Q: What does GW (G0W0 from PBEsol) give for BaTiO3 (barium titanate) (space group Pm-3m, No. 221) (fixed PbTiO3 cell)?
A: The calculated band gap is 3.46 eV.
As measured, unstrained BaTiO3 (Pm-3m) has a band gap of 3.41 eV (thermal gap from high-temperature equilibrium conductivity (above 600 C), conductivity minimum vs PO2).

Task: estimate the HSE06@PBE result for a 2D slab of HfSSe.
Answer: calculated band gap 1.51 eV

Q: What does r²SCAN+rVV10 give for GaSb3Se3Te3 (space group P3m1, No. 156)?
A: The calculated band gap is 0.32 eV.

Task: estimate the rev-vdW-DF2 result for Ge8SSe7 (space group Pm).
Answer: calculated band gap 0.67 eV

Q: What does rev-vdW-DF2 give for Ge3Bi2Te6 (space group R3m, No. 160) (+1% biaxial (0001) strain at constant perpendicular cell length)?
A: The calculated band gap is 0.00 eV.
When unstrained Ge3Bi2Te6 (R-3m) is measured, the band gap is 0.24 eV (0 K).

Task: estimate the PBEsol result for Zr3Si3N8 (space group C2, No. 5) (at 4 gigapascals).
Answer: calculated band gap 1.48 eV

Task: estimate the rVV10 result for AlB3N4 (space group P-6m2).
Answer: calculated band gap 3.29 eV

Task: estimate the RPBE result for Ni (space group Fm-3m) (+1.6% uniaxial strain along [001]).
Answer: calculated band gap 0.00 eV
Experimentally, unstrained Ni (Fm-3m) has a band gap of 0 eV (a metal, no gap).

Q: What does RPBE give for Ti2SiGe (space group C2/m, No. 12) ((010) plane strained biaxially by -2.4%)?
A: The calculated band gap is 0.00 eV.

Task: estimate the r2SCAN result for Pd3Au3Ge2 (palladium gold germanide) (space group R-3m, No. 166) (at 4 gigapascals).
Answer: calculated band gap 0.00 eV

Task: estimate the revTPSS result for the Ir-Cu-Al compound IrCuAl6 (space group P-6m2, No. 187).
Answer: calculated band gap 0.00 eV

Task: estimate the PBE result for IrCoSi2 (iridium cobalt silicide) (space group P2_1, No. 4) ((001) plane strained biaxially by +2.4%).
Answer: calculated band gap 0.00 eV